When La2AlInGeSi (Imm2) (-0.75% uniaxial strain along [100]) is calculated with DFT-PBEsol, the DOS within ~0.2 eV of EF is 0.282 states/eV per atom, the energy difference ΔE with respect to the unstrained lattice is 0.401 meV atom⁻¹ and the uniaxial stress (tension positive) is -0.562 GPa.
We ran DFT-PBEsol on B₆Mg₂W (P6/mmm) and found that its DOS within ~0.2 eV of EF is 0.248 states/eV per atom.
We ran DFT (LDA) on CSi₃ (P3m1) and found that its DOS within ~0.2 eV of EF is 0.221 states/eV per atom and its ⟨vF⟩ is 5.575 10⁵ m/s.
When W2IrAg (Pmm2) (at 6 GPa) is calculated with DFT-PBE, the DOS within ~0.2 eV of EF is 0.656 states/eV per atom and the ⟨vF⟩ is 3.915 10⁵ m/s.
We ran DFT-PBEsol on Fe₃Mn₃Ni₂ (P4mm) (remark: doubtful) and found that its DOS within ~0.2 eV of EF is 1.227 states/eV per atom, its spin polarisation near the Fermi level is 7.22 % and its largest atomic spin magnetic moment is 1.828 μB.
When a 2D form of MoNbTe₄ is calculated with DFT (r2SCAN), the DOS within ~0.2 eV of EF is 0.308 states/eV per atom.
We ran rVV10 on C₃Pt₂Si₃Sn₂ (P3m1) (-1.2% biaxial strain in the (11-20) plane) and found that its DOS within ~0.2 eV of EF is 0.262 states/eV per atom, its energy difference ΔE with respect to the unstrained lattice is 3.605 meV atom⁻¹ and its direction-averaged in-plane stress σip (positive for tension) is -3.406 GPa.
When ilmenite-type CoMnO₃ (+1.5% uniaxial strain along [0001]) is calculated with DFT-PBEsol, the DOS within ~0.2 eV of EF is 0.562 states/eV per atom, the largest atomic spin magnetic moment is 2.536 μB, the energy difference ΔE with respect to the unstrained lattice is 1.263 meV atom⁻¹ and the uniaxial stress (tension positive) is 3.255 GPa.
We ran AM05 on PSeV₂ (P-6m2) and found that its DOS within ~0.2 eV of EF is 0.651 states/eV per atom and its ⟨vF⟩ is 3.040 10⁵ m/s.
We ran DFT (LDA) on NbTa3Si4 (Pmm2) (on the lattice of ZrTa3Si4) and found that its DOS within ~0.2 eV of EF is 0.404 states/eV per atom.
When C₄MoNbV₂ (Pmm2) (at 5 GPa) is calculated with rev-vdW-DF2, the DOS within ~0.2 eV of EF is 0.770 states/eV per atom.
When Ta2I (C2/m) is calculated with DFT-PBE, the DOS within ~0.2 eV of EF is 0.908 states/eV per atom and the ⟨vF⟩ is 3.548 10⁵ m/s.